Relaxed structures from a DFT study of N on As's site at the Ga core of the 30° Shockley partial in GaAs (F-43m)

They can include metastable forms and reference structures, such as a clean host or a free molecule. Learned potentials proposed many of the starting structures, and made any amorphous part.

The defect in the dipole's cell (As287Ga288N), relaxed in r2SCAN:
576
Lattice="21.4436 -19.6645 0.9696 20.3312 19.6645 -0.8532 0 0 16.0337" pbc="T T T"
As 12.513 9.405 -0.36
Ga 28.711 10.221 -0.288
As 17.197 6.133 -0.183
As 24.147 6.123 -0.152
Ga 19.515 6.947 -0.151
Ga 26.452 6.936 -0.206
As 19.484 9.397 -0.163
As 26.415 9.387 -0.21
Ga 14.848 10.212 -0.233
Ga 21.799 10.205 -0.157
As 14.867 12.669 -0.205
As 21.907 2.86 -0.071
Ga 17.26 3.684 -0.118
Ga 24.214 3.672 -0.098
As 21.806 12.659 -0.121
Ga 17.199 13.471 -0.131
Ga 24.114 13.476 -0.15
As 24.138 15.931 -0.075
Ga 22.021 0.409 0.046
As 17.262 15.926 -0.044
Ga 19.59 16.769 -0.018
As 12.968 -0.457 0.141
Ga 15.213 0.415 0.052
Ga 26.859 -2.853 0.237
Ga 12.985 -2.918 0.287
As 31.653 -3.589 0.395
Ga 10.723 -6.308 0.469
Ga 31.638 -6.071 0.494
As 10.755 -3.898 0.476
As 8.385 -7.009 0.595
Ga 6.099 -2.9 0.72
Ga 34.013 -2.818 0.863
As 6.141 -0.426 0.86
Ga 3.904 0.444 0.967
As 41.23 -0.431 1.1
Ga 38.937 0.392 1.164
As 4.222 2.887 1.205
As 34.17 -0.375 1.282
Ga 6.584 3.69 1.268
As 6.643 6.148 1.37
Ga 34.491 3.739 1.504
As 34.524 6.184 1.534
Ga 8.99 6.933 1.558
Ga 11.362 10.252 1.629
As 11.428 2.81 1.683
As 32.19 2.991 1.672
As 13.695 6.131 1.723
Ga 29.901 6.996 1.673
As 29.869 9.435 1.702
As 9.583 -0.623 1.764
Ga 13.744 3.676 1.798
As 27.613 6.138 1.793
Ga 16.025 6.94 1.811
As 16.016 9.395 1.793
As 22.952 9.388 1.844
Ga 25.26 10.2 1.806
As 25.258 12.651 1.836
As 18.431 2.862 1.911
As 25.375 2.861 1.913
Ga 20.741 3.682 1.924
Ga 27.674 3.681 1.851
As 20.676 6.132 1.863
Ga 22.989 6.938 1.852
Ga 18.335 10.207 1.887
As 18.353 12.657 1.883
Ga 20.669 13.482 1.9
As 30.044 -0.409 1.952
Ga 25.515 0.408 2.01
As 20.714 15.937 1.98
Ga 23.028 16.773 1.959
As 16.275 -0.413 2.114
As 23.209 -0.399 2.057
Ga 11.766 0.397 2.075
Ga 18.572 0.415 2.07
As 18.73 -16.803 2.21
Ga 21.04 -15.963 2.176
As 21.039 -3.678 2.191
Ga 16.405 -2.866 2.217
Ga 23.349 -2.855 2.196
As 21.107 -13.505 2.251
Ga 16.496 -12.672 2.311
Ga 23.427 -12.684 2.261
As 16.496 -10.22 2.333
As 23.454 -10.225 2.287
Ga 18.806 -9.404 2.29
Ga 25.781 -9.41 2.329
As 18.786 -6.95 2.274
As 25.769 -6.951 2.305
Ga 21.098 -6.133 2.257
As 14.113 -3.705 2.307
As 28.053 -3.677 2.283
Ga 30.377 -2.822 2.318
Ga 14.149 -6.159 2.352
Ga 28.098 -6.133 2.376
Ga 9.555 -3.011 2.407
Ga 32.174 0.65 2.375
As 30.473 -10.256 2.489
Ga 11.859 -9.444 2.47
As 11.854 -7 2.496
As 32.808 -6.938 2.539
Ga 7.228 -6.202 2.615
As 7.249 -3.758 2.669
Ga 7.496 0.415 2.747
Ga 35.152 -6.161 2.764
As 35.202 -3.705 2.85
Ga 37.564 -2.925 2.954
As 2.836 -0.426 2.977
Ga 0.55 0.415 3.039
As 37.799 -0.463 3.156
Ga 35.516 0.351 3.248
As 7.8 2.829 3.262
As 35.62 2.845 3.459
Ga 10.175 3.591 3.611
As 10.172 6.076 3.596
Ga 33.376 6.985 3.56
Ga 31.083 3.844 3.687
As 31.046 6.259 3.679
Ga 12.503 6.936 3.703
As 12.544 9.408 3.668
Ga 28.702 10.22 3.73
As 14.928 2.859 3.846
As 28.839 2.861 3.84
As 17.196 6.135 3.834
Ga 26.454 6.952 3.803
As 26.385 9.402 3.823
Ga 14.899 10.216 3.814
As 14.863 12.672 3.82
Ga 17.252 3.685 3.893
Ga 24.213 3.679 3.912
As 24.151 6.13 3.857
Ga 19.522 6.951 3.865
As 19.49 9.395 3.945
Ga 21.802 10.195 3.857
As 21.812 12.657 3.894
Ga 17.209 13.42 3.92
Ga 24.119 13.483 3.856
As 24.18 15.942 3.931
Ga 28.913 0.38 3.977
As 21.898 2.899 3.96
As 17.253 15.894 3.998
Ga 19.567 16.763 4
As 19.763 -0.405 4.066
As 26.625 -0.419 4.057
Ga 15.056 0.415 4.087
Ga 22.05 0.437 4.055
As 22.185 -16.786 4.174
Ga 17.579 -15.97 4.23
Ga 24.513 -15.952 4.185
As 17.576 -3.684 4.218
As 24.528 -3.684 4.22
Ga 19.877 -2.859 4.186
As 12.732 -0.434 4.198
As 17.639 -13.509 4.298
As 24.586 -13.496 4.269
Ga 19.949 -12.684 4.263
Ga 26.919 -12.683 4.332
As 19.964 -10.226 4.29
As 26.957 -10.22 4.35
Ga 22.282 -9.408 4.288
As 15.324 -6.963 4.341
As 22.265 -6.952 4.27
Ga 17.628 -6.138 4.28
Ga 24.586 -6.139 4.294
Ga 12.936 -2.883 4.3
Ga 26.849 -2.863 4.252
As 13.042 -10.243 4.437
Ga 15.343 -9.412 4.351
As 29.304 -6.932 4.408
As 31.664 -3.585 4.399
Ga 29.294 -9.405 4.459
Ga 10.662 -6.145 4.489
Ga 31.637 -6.067 4.501
As 10.632 -3.664 4.501
As 8.372 -6.996 4.607
Ga 6.167 -2.905 4.722
As 6.417 -0.441 4.817
Ga 34.046 -2.852 4.857
Ga 4.091 0.414 4.94
Ga 32.258 0.646 4.859
As 41.156 -0.434 5.132
Ga 38.87 0.407 5.207
As 4.25 2.872 5.203
As 34.381 -0.438 5.277
Ga 6.598 3.677 5.262
As 6.65 6.139 5.366
Ga 34.512 3.746 5.483
As 34.534 6.189 5.543
As 32.228 2.972 5.636
Ga 8.991 6.932 5.558
Ga 11.342 10.256 5.623
As 11.392 2.792 5.717
As 13.686 6.121 5.736
Ga 29.897 7.002 5.709
As 29.876 9.44 5.714
Ga 13.733 3.66 5.819
Ga 27.668 3.684 5.827
As 27.61 6.139 5.799
Ga 16.014 6.949 5.826
As 16.106 9.395 5.849
Ga 25.195 10.194 5.849
As 30.243 -0.352 5.946
As 18.439 2.879 5.916
As 25.372 2.86 5.92
As 20.646 6.222 5.923
Ga 22.979 6.946 5.852
As 22.857 9.387 5.907
As 18.381 12.574 5.938
As 25.238 12.639 5.851
Ga 20.66 13.481 5.911
Ga 18.594 0.426 6.044
Ga 25.481 0.407 6.048
Ga 20.727 3.742 5.962
As 20.721 15.935 5.98
Ga 23.033 16.773 5.954
As 16.304 -0.408 6.061
As 23.188 -0.408 6.077
As 18.717 -16.793 6.222
Ga 21.032 -15.958 6.188
As 21.038 -3.681 6.205
Ga 16.41 -2.863 6.21
Ga 23.348 -2.862 6.205
Ga 18.516 10.083 6.159
As 21.102 -13.501 6.261
Ga 16.503 -12.669 6.317
Ga 23.422 -12.675 6.271
As 16.501 -10.218 6.347
As 23.452 -10.219 6.297
Ga 18.81 -9.403 6.301
Ga 25.781 -9.403 6.342
As 18.786 -6.95 6.287
As 25.776 -6.943 6.314
Ga 14.157 -6.159 6.346
Ga 21.098 -6.135 6.269
As 14.119 -3.704 6.284
As 28.076 -3.657 6.288
Ga 30.404 -2.784 6.318
Ga 11.627 0.39 6.272
Ga 11.866 -9.446 6.44
As 11.86 -7.003 6.436
Ga 28.107 -6.119 6.383
As 30.462 -10.257 6.488
As 32.798 -6.933 6.547
Ga 7.213 -6.221 6.637
Ga 9.518 -3.011 6.626
As 7.218 -3.78 6.716
Ga 35.14 -6.153 6.786
As 35.181 -3.694 6.882
As 2.874 -0.423 6.917
Ga 37.534 -2.892 6.962
Ga 0.584 0.416 6.993
Ga 7.348 0.428 6.95
As 37.71 -0.429 7.205
As 9.517 -0.616 7.254
Ga 35.415 0.437 7.336
As 7.758 2.85 7.29
As 35.601 2.896 7.481
Ga 10.149 3.605 7.631
As 10.157 6.084 7.605
Ga 33.37 6.991 7.566
Ga 31.085 3.726 7.674
As 31.067 6.179 7.676
Ga 12.492 6.936 7.707
As 12.506 9.408 7.654
Ga 28.705 10.223 7.728
As 28.812 2.885 7.838
As 17.258 6.23 7.832
Ga 26.445 6.932 7.811
As 26.404 9.384 7.806
Ga 14.845 10.201 7.781
As 14.871 12.666 7.812
Ga 29 0.44 7.911
As 14.983 2.899 7.853
As 21.908 2.875 7.945
Ga 24.217 3.683 7.918
Ga 17.306 3.752 7.899
As 24.137 6.131 7.864
Ga 19.509 7.328 7.862
N 19.491 9.392 7.857
Ga 21.439 10.077 7.864
As 21.739 12.567 7.897
Ga 24.065 13.414 7.867
Ga 17.207 13.48 7.889
As 24.112 15.888 7.942
As 26.699 -0.407 8.033
As 17.258 15.934 7.975
Ga 19.585 16.774 8
As 19.722 -0.406 8.081
Ga 15.228 0.448 8.069
Ga 22.02 0.417 8.063
As 22.194 -16.787 8.173
Ga 17.58 -15.963 8.248
Ga 24.522 -15.955 8.183
As 17.56 -3.68 8.228
As 24.539 -3.677 8.226
Ga 19.864 -2.859 8.195
As 12.981 -0.436 8.158
As 17.638 -13.503 8.31
As 24.589 -13.499 8.268
Ga 19.949 -12.682 8.275
Ga 26.924 -12.693 8.334
As 19.968 -10.225 8.301
Ga 22.285 -9.406 8.299
As 22.271 -6.95 8.279
Ga 17.616 -6.135 8.289
Ga 24.592 -6.133 8.302
Ga 12.991 -2.904 8.303
Ga 26.861 -2.855 8.253
As 13.021 -10.222 8.445
As 26.957 -10.228 8.357
Ga 15.332 -9.411 8.36
As 15.309 -6.958 8.351
As 29.298 -6.934 8.418
As 31.646 -3.586 8.411
Ga 29.293 -9.408 8.466
Ga 10.726 -6.303 8.486
Ga 31.628 -6.067 8.511
As 10.76 -3.892 8.492
As 8.386 -7.008 8.612
Ga 6.079 -2.926 8.737
Ga 34.004 -2.811 8.879
As 6.134 -0.444 8.876
Ga 3.903 0.441 8.985
As 41.227 -0.427 9.118
Ga 38.936 0.404 9.18
As 4.221 2.884 9.221
As 34.165 -0.369 9.298
Ga 6.582 3.688 9.285
As 6.64 6.146 9.386
Ga 34.49 3.743 9.522
Ga 18.509 10.081 9.545
As 34.525 6.187 9.552
Ga 8.986 6.933 9.573
Ga 11.344 10.255 9.633
As 11.433 2.813 9.698
As 32.19 2.993 9.691
As 13.695 6.136 9.736
Ga 29.902 6.993 9.686
As 16.099 9.399 9.744
As 29.877 9.434 9.708
As 9.584 -0.622 9.779
Ga 13.75 3.682 9.813
As 27.615 6.135 9.805
As 20.643 6.221 9.822
Ga 16.02 6.953 9.811
As 22.86 9.388 9.806
Ga 25.198 10.199 9.784
As 18.378 12.571 9.835
As 18.433 2.879 9.926
As 25.378 2.86 9.925
Ga 20.723 3.74 9.902
Ga 27.677 3.679 9.865
Ga 22.976 6.946 9.874
As 25.244 12.645 9.851
Ga 20.653 13.48 9.898
As 30.043 -0.408 9.971
Ga 25.518 0.408 10.024
As 20.71 15.934 9.993
Ga 23.024 16.765 9.973
As 16.28 -0.402 10.128
As 23.215 -0.407 10.063
Ga 11.766 0.4 10.091
Ga 18.577 0.425 10.083
As 18.73 -16.794 10.227
Ga 21.042 -15.96 10.193
As 21.041 -3.679 10.207
Ga 16.409 -2.858 10.232
Ga 23.353 -2.861 10.209
As 21.107 -13.504 10.268
Ga 16.497 -12.671 10.329
Ga 23.427 -12.683 10.278
As 23.452 -10.225 10.306
Ga 18.809 -9.404 10.307
Ga 25.778 -9.411 10.349
As 18.787 -6.95 10.29
As 25.768 -6.953 10.323
Ga 21.1 -6.134 10.274
As 14.116 -3.699 10.322
As 28.053 -3.677 10.301
Ga 30.375 -2.821 10.337
As 16.499 -10.22 10.351
Ga 14.152 -6.155 10.367
Ga 28.096 -6.133 10.395
Ga 9.551 -3.012 10.421
Ga 32.171 0.653 10.394
As 30.461 -10.256 10.5
Ga 11.865 -9.443 10.482
As 11.857 -6.998 10.511
As 32.801 -6.934 10.55
Ga 7.22 -6.208 10.627
As 7.244 -3.763 10.685
Ga 35.145 -6.155 10.766
Ga 7.492 0.409 10.76
As 35.196 -3.698 10.86
Ga 37.553 -2.902 10.958
As 2.834 -0.432 10.992
Ga 0.551 0.416 11.054
As 37.793 -0.447 11.168
Ga 35.51 0.36 11.264
As 7.799 2.826 11.275
As 35.617 2.851 11.477
Ga 10.174 3.59 11.624
As 10.172 6.076 11.609
Ga 33.376 6.986 11.577
As 12.548 9.409 11.646
Ga 31.082 3.846 11.705
As 31.046 6.261 11.695
Ga 12.503 6.936 11.714
Ga 28.7 10.219 11.722
As 17.196 6.134 11.835
Ga 26.453 6.95 11.811
As 19.49 9.393 11.762
As 26.382 9.4 11.788
Ga 14.903 10.219 11.758
As 14.864 12.675 11.811
As 14.928 2.858 11.862
As 21.898 2.894 11.926
As 28.839 2.862 11.858
Ga 17.252 3.684 11.913
Ga 24.211 3.677 11.921
As 24.149 6.128 11.868
Ga 19.523 6.95 11.87
Ga 21.8 10.195 11.862
As 21.811 12.657 11.894
Ga 17.21 13.423 11.862
Ga 24.119 13.482 11.875
As 24.18 15.942 11.946
Ga 22.051 0.433 12.048
Ga 28.912 0.381 11.995
As 17.252 15.897 11.973
Ga 19.565 16.764 12.01
As 19.764 -0.406 12.078
As 26.625 -0.419 12.073
Ga 15.057 0.414 12.103
As 22.186 -16.785 12.191
Ga 17.578 -15.967 12.249
Ga 24.514 -15.952 12.202
As 17.576 -3.685 12.232
As 24.529 -3.685 12.237
Ga 19.877 -2.86 12.2
As 12.732 -0.434 12.214
As 17.639 -13.507 12.316
As 24.586 -13.496 12.286
Ga 19.949 -12.684 12.281
Ga 26.919 -12.682 12.349
As 19.964 -10.226 12.309
Ga 22.282 -9.408 12.307
As 22.265 -6.952 12.288
Ga 17.628 -6.138 12.295
Ga 24.586 -6.139 12.312
Ga 12.936 -2.884 12.315
Ga 26.849 -2.863 12.27
As 26.958 -10.219 12.368
Ga 15.343 -9.412 12.367
As 15.324 -6.963 12.356
As 29.304 -6.931 12.426
As 31.663 -3.584 12.417
As 13.041 -10.242 12.453
Ga 29.295 -9.405 12.476
Ga 10.661 -6.145 12.501
Ga 31.637 -6.066 12.516
As 10.632 -3.664 12.514
As 8.371 -6.997 12.617
Ga 6.167 -2.905 12.738
As 6.417 -0.44 12.834
Ga 34.045 -2.851 12.871
Ga 32.256 0.648 12.878
Ga 4.091 0.415 12.954
As 41.156 -0.433 13.146
Ga 38.87 0.408 13.222
As 4.251 2.873 13.219
As 34.379 -0.437 13.294
Ga 6.6 3.679 13.276
As 6.653 6.141 13.381
Ga 34.511 3.747 13.503
As 34.532 6.19 13.561
Ga 8.995 6.933 13.573
Ga 11.366 10.255 13.628
As 11.386 2.787 13.731
As 32.226 2.974 13.655
As 13.682 6.114 13.75
Ga 29.894 7.004 13.724
As 29.864 9.441 13.72
Ga 13.724 3.651 13.832
Ga 27.664 3.685 13.842
As 27.607 6.142 13.811
Ga 16.017 6.93 13.826
As 16.012 9.388 13.801
Ga 18.334 10.201 13.815
Ga 25.257 10.195 13.827
As 18.436 2.862 13.932
As 25.367 2.86 13.933
Ga 20.745 3.68 13.941
As 20.678 6.13 13.884
Ga 22.99 6.935 13.875
As 22.95 9.386 13.867
As 25.251 12.645 13.865
As 18.355 12.652 13.889
Ga 20.672 13.481 13.909
As 30.242 -0.351 13.965
As 20.722 15.937 13.99
Ga 23.035 16.78 13.968
As 16.3 -0.419 14.076
As 23.183 -0.405 14.085
Ga 18.59 0.413 14.057
Ga 25.478 0.407 14.062
As 18.717 -16.792 14.239
Ga 21.033 -15.957 14.205
As 21.036 -3.681 14.221
Ga 16.407 -2.872 14.225
Ga 23.345 -2.859 14.218
As 21.103 -13.5 14.278
Ga 16.502 -12.669 14.336
Ga 23.423 -12.674 14.289
As 23.454 -10.218 14.315
Ga 18.808 -9.404 14.319
As 18.784 -6.95 14.304
As 25.778 -6.941 14.333
Ga 21.097 -6.135 14.286
As 14.115 -3.71 14.3
As 28.076 -3.657 14.307
Ga 30.405 -2.784 14.337
Ga 11.625 0.385 14.288
As 16.498 -10.218 14.365
Ga 25.784 -9.402 14.362
Ga 14.154 -6.163 14.361
Ga 28.11 -6.119 14.402
As 30.478 -10.256 14.5
Ga 11.858 -9.447 14.453
As 11.856 -7.005 14.451
As 32.805 -6.935 14.559
Ga 7.221 -6.215 14.65
Ga 9.521 -3.009 14.641
As 7.223 -3.775 14.732
Ga 35.148 -6.157 14.789
As 35.186 -3.699 14.893
As 2.874 -0.418 14.931
Ga 37.542 -2.909 14.965
Ga 0.583 0.417 15.009
Ga 7.351 0.436 14.964
As 37.715 -0.441 15.217
As 9.516 -0.615 15.272
As 7.76 2.855 15.305
Ga 35.42 0.429 15.352
As 35.603 2.891 15.497
Ga 10.15 3.606 15.648
As 10.161 6.085 15.622
Ga 33.366 6.991 15.584
Ga 31.081 3.728 15.692
As 31.062 6.182 15.694
Ga 12.497 6.933 15.725
Ga 28.996 0.443 15.929
As 14.948 2.853 15.869
As 28.807 2.888 15.856
As 19.72 -0.411 16.099
As 26.694 -0.405 16.05
As 22.194 -16.786 16.19
Ga 24.523 -15.954 16.199
As 17.557 -3.684 16.245
As 24.535 -3.67 16.244
Ga 19.861 -2.862 16.211
Ga 17.58 -15.965 16.266
As 17.638 -13.505 16.327
As 24.592 -13.498 16.285
Ga 19.949 -12.683 16.292
As 19.968 -10.225 16.318
Ga 22.285 -9.405 16.316
As 22.27 -6.949 16.296
Ga 17.614 -6.139 16.306
Ga 24.59 -6.129 16.319
Ga 26.928 -12.692 16.35
As 26.968 -10.226 16.373
Ga 15.325 -9.413 16.376
As 15.305 -6.96 16.368
As 29.305 -6.935 16.435
As 13.011 -10.222 16.462
Ga 29.309 -9.409 16.482
